rock-salt ZrC (Fm-3m); DFT-PBE; elastic constant C$_{44}$: 153.8 GPa; Poisson's ratio (Hill): 0.205; polycrystalline longitudinal elastic wave velocity v$_l$: 8.211 km/s; polycrystalline shear wave velocity: 5.001 km/s; θ$_D$ from elastic constants: 699.7 K; vs experiment: C44 159.3 GPa (single crystal, 298 K, carbon-deficient, ZrC0.89 to ZrC0.94), Poisson's ratio 0.192, longitudinal speed of sound 8.24 km/s (298 K), Debye temperature 649 K (calorimetric, per gram-atom of alloy, low-temperature heat capacity)
Ta$_2$PbBa$_3$O$_9$ (No. 164); MACE-MPA-0 (machine-learned potential); elastic constant C$_{44}$: 42.43 GPa
WCu$_4$O$_4$ (No. 139); MACE-MPA-0 (machine-learned potential); elastic constant C$_{44}$: 53.30 GPa; Poisson's ratio (Hill): 0.338; polycrystalline longitudinal elastic wave velocity v$_l$: 4.671 km/s; polycrystalline shear wave velocity: 2.309 km/s; θ$_D$ from elastic constants: 346.4 K
AgCo (No. 129); MACE-MPA-0 (machine-learned potential); elastic constant C$_{44}$: 50.72 GPa; Poisson's ratio (Hill): 0.337; polycrystalline longitudinal elastic wave velocity v$_l$: 4.140 km/s; polycrystalline shear wave velocity: 2.053 km/s; θ$_D$ from elastic constants: 280.1 K
SnNi$_2$Ga$_2$ (No. 127); SevenNet-0 (machine-learned potential); elastic constant C$_{44}$: 19.94 GPa; Poisson's ratio (Hill): 0.418; polycrystalline longitudinal elastic wave velocity v$_l$: 4.216 km/s; polycrystalline shear wave velocity: 1.578 km/s; θ$_D$ from elastic constants: 216.2 K
SnTiPb$_2$O$_6$ (No. 123); MACE-MPA-0 (machine-learned potential); elastic constant C$_{44}$: 80.18 GPa
body-centered cubic molybdenum; revPBE; elastic constant C$_{44}$: 100.5 GPa; vs experiment: C44 110 GPa (bcc)
fcc palladium; DFT-r2SCAN; elastic constant C$_{44}$: 61.82 GPa; vs experiment: C44 71.7 GPa (single crystal, 300 K, adiabatic)
Ta$_3$Nb (No. 123); SevenNet-0 (machine-learned potential); elastic constant C$_{44}$: 6.25 GPa; Poisson's ratio (Hill): 0.473; polycrystalline longitudinal elastic wave velocity v$_l$: 3.778 km/s; polycrystalline shear wave velocity: 0.856 km/s; θ$_D$ from elastic constants: 110.5 K; vs experiment: Nb0.25Ta0.75 (alloy, Im-3m): Debye temperature 260 K
AuBiPI (R3m); PET-OMat-S (machine-learned potential) (remark: doubtful: it relaxed to a cell whose proportions differ from the given one's by over 8%); elastic constant C$_{44}$: 11.45 GPa; Poisson's ratio (Hill): 0.292; polycrystalline longitudinal elastic wave velocity v$_l$: 2.084 km/s; polycrystalline shear wave velocity: 1.129 km/s; θ$_D$ from elastic constants: 118.6 K
In2SeS (P-3m1); PET-OMAD-S+D3(BJ) (machine-learned potential); elastic constant C$_{44}$: 14.39 GPa
Ga$_7$CCl$_{12}$ (No. 148); PET-MAD-S 1.6 (machine-learned potential); elastic constant C$_{44}$: 12.17 GPa